DFT results

Formula & Symmetry & Method & Stiffness matrix element C11 [GPa] & Stiffness matrix element C12 [GPa] & Stiffness matrix element C13 [GPa] & Stiffness matrix element C22 [GPa] & Stiffness matrix element C23 [GPa] & Stiffness matrix element C33 [GPa] \\
\hline
monoclinic K14Fe4O13 & P21/c & r2SCAN+U & 79.4 & 31.1 & 26.1 & 82.5 & 28.2 & 77.3 \\